First-principles data

| Formula | System | Functional | Remark | (-1/-2) charge transition level above the VBM of 4H-SiC [eV] |
|---|---|---|---|---|
| C interstitial near the interface of SiO2 on both c-plane faces of 4H-SiC (model no. 3) | 1.3 Å past interface 1 into amorphous SiO2 on the 4H-SiC(0001) Si face, bonds to 1 O and 1 Si when charged +2, to 1 O and 2 Si when charged -2 | HISS | one site in one model; one charge is only metastable; includes a wider rearrangement of the stack; the same calculation in HSE06 missed its lab check | 3.94 |